Computed values

Formula	Case	Method	Remark	Result
α-cristobalite SiO2(101) with 4.9 single silanols per nm²	reaction O-InMe2* → O-In(CH2)* + CH4 (hydrogen transfer between ligands; following O-H* + InMe3 → O-InMe2* + CH4; the grafted In is bonded to one O and one OH of the surface), 1.63 nm² cell	r2SCAN+rVV10	not checked against measurements	overall reaction energy to separated products, best site found 2.54 eV
reaction CO* → C* + O* on Al-terminated D023-ZrAl3(110)	-	rev-vdW-DF2	not checked against measurements	ΔE_rxn (species adsorbed separately) -1.55 eV
reaction Cu(vtms)* → Cu* + vtms* on Al/Cu-terminated η2-CuAl(001) (axes b < c < a)	vtms: vinyltrimethylsilane, SiC5H12	RPBE//rev-vdW-DF2	this method puts whole depositions too far uphill	ΔE_rxn (species adsorbed separately) -0.10 eV
CH₃CHC* → CH₂CHC* + H* on Rh(100)	-	optB88-vdW//rev-vdW-DF2	not checked against measurements	ΔE_rxn (species adsorbed separately) 0.00 eV
O₂(ads) → 2 O(ads) on Ir(111) with 7.8 preadsorbed Cl atoms per nm²	supercell area of 1.03 nm²	r2SCAN+rVV10//rev-vdW-DF2	not checked against measurements; the layer rearranges into a higher form than its reference, and a lower one may exist; the search may have missed a lower arrangement of the layer	ΔE_rxn (species adsorbed separately) -1.54 eV
reaction of adsorbed NH₃ with adsorbed O to give adsorbed NH₂ and adsorbed OH on Ru(101̄5) pre-covered with 8.9 O atoms per nm²	supercell area of 1.35 nm²	RPBE//rev-vdW-DF2	not checked against measurements; the layer rearranges into a higher form than its reference, and a lower one may exist; the search may have missed a lower arrangement of the layer	ΔE_rxn (species adsorbed separately) -0.36 eV
elementary step CH₃CH(CH₂)CH₃* + * → CH₃C(CH₂)CH₃* + H* on NiAl(100) with Al termination	-	r2SCAN+rVV10//rev-vdW-DF2	not checked against measurements	ΔE_rxn (species adsorbed separately) -0.28 eV
reaction Ni(iPr-amd)2* → Ni(CH3CH(CH3)NC(CH3)NC(CH3)CH3)(iPr-amd)* + H* on Al-terminated Ni2Al3(10-11)	iPr-amd: N,N'-diisopropylacetamidinate	optB88-vdW//rev-vdW-DF2	this method puts whole depositions too far uphill	ΔE_rxn (species adsorbed separately) -0.14 eV
PtO(cod)* → Pt(cod)* + O* over the Pt(111) slab	cod: 1,5-cyclooctadiene	rev-vdW-DF2	this method puts whole depositions too far uphill	ΔE_rxn (species adsorbed separately) -0.53 eV
reaction Hf(MeCp)2(CH3)* → Hf(MeCp)(CH3)* + (MeCp)* on Si-terminated HfSi(210) (axes b < c < a)	-	rev-vdW-DF2	this method puts whole depositions too far uphill	ΔE_rxn (species adsorbed separately) -0.48 eV
CH₃OH* dissociation to CH₃O* + H* on N(CH₃)₂/Mo(110) with 4.5 N(CH₃)₂ species/nm²	supercell area of 1.12 nm²	rev-vdW-DF2	not checked against measurements; the layer rearranges into a higher form than its reference, and a lower one may exist	ΔE_rxn (species adsorbed separately) -1.66 eV
reaction Ni(EtCp)* → Ni(cyclo[C(CHCH3)CHCHCHCH])* + H* on Ni/Si-terminated NiSi(010) (axes b < a < c)	-	optB88-vdW//rev-vdW-DF2	this method puts whole depositions too far uphill; a bond is so stretched that an adsorbate may be little more than its pieces	ΔE_rxn (species adsorbed separately) -0.39 eV
a-Hf₂Si₂O₅N₂	reaction Si-O + HBr → Si-Br + H-O of one molecule with one Si-O bond, at one 1.6 Å bond picked for a low transition state and for a low product, with the attacked Si bonded to 3 O and 1 N, and the leaving O to 1 Si and 1 Hf at an angle of 137° to the bond	rev-vdW-DF2 on r2SCAN+rVV10 geometries	the same calculation in r2SCAN+rVV10 missed its lab check on reaction energies; a learned potential made the glass; other bonds change too; the search is unsure in glasses with a metal; the attacked bond doesn't fully break	net reaction energy E_rxn (reference: molecule in vacuum and empty glass matrix, negative values favorable) 0.10 eV
AlH₂(CH₃)(ads) → AlH(CH₃)(ads) + H(ads) on RuAl(110) with mixed Al/Ru termination	-	r2SCAN+rVV10//rev-vdW-DF2	this method puts whole depositions too far uphill; a bond is so stretched that an adsorbate may be little more than its pieces; the slab's lower magnetic state isn't used	ΔE_rxn (species adsorbed separately) -0.01 eV
clean Ge(100)-p(2×2) with buckled dimers	reaction InMe2* → InMe* + Me* (further dissociation; following InMe3 → InMe2* + Me*; the grafted In is bonded to two Ge of the surface), 1.28 nm² supercell	RPBE//r2SCAN+rVV10	not checked against measurements	reaction energy (negative = exothermic) -0.63 eV; best-site reaction energy to the product, among the sites sampled -0.83 eV
*SiHN(C(CH₃)(NCH₃))(CH₃) → *SiN(C(CH₃)(NCH₃))(CH₃) + *H on CoSi₂(110) (Co/Si-term.)	-	optB88-vdW//rev-vdW-DF2	not checked against measurements	ΔE_rxn (species adsorbed separately) -0.19 eV